First-principles data

Crystal; Symmetry; System; Functional; Remark; Theoretical widest band gap in the vicinity of the Fermi level [eV]; Theoretical energy of the lowest unoccupied state relative to the highest occupied state [eV]
orthorhombic MgCd2SSe2; Imm2, orthorhombic; As-on-S substitution (As(S)), biaxially strained by -1.2% in the ordered crystal's own (001) plane, 1 out of 5; GGA-PBE; doubtful: the moment doesn't fit the electron count, so bands are partly filled on this k-mesh; 0.892; 0.000
trigonal ordered In0.75Ga0.25Se0.75S0.25; P3m1, trigonal; Br-on-Se substitution (Br(Se)) (site 2 of 3), biaxially strained by -1.5% in the ordered crystal's own (0001) plane, 1 out of 12; PBE+D3(BJ); doubtful: the moment doesn't fit the electron count, so bands are partly filled on this k-mesh; 0.633; 0.000